Simulation summary

formula	space group	system	functional	remark	result
Ag2ClF2(001) surface	Fddd, orthorhombic	4.7 Å film	r²SCAN+D3(BJ)-ATM	-	density of states N(E) averaged over approximately E_F ± 0.2 eV 0.445 states/eV per atom
cristobalite silicon dioxide	P41212, tetragonal	Pt replacing Si, 1 in 8	MACE-MPA-0 (machine-learned potential)	-	substitution energy 9.46 eV
TaCoAl5	P4/mmm, tetragonal	neutral Ta antisite on the Al site (12-fold site), 28-atom cell	r2SCAN	-	average outward displacement of the defect's nearest neighbors -0.018 Å; displacement d_max of the most displaced host atom 0.065 Å
BaV3O8	P21/m	-	HSE12	doubtful	computed max. energy gap near E_F 3.537 eV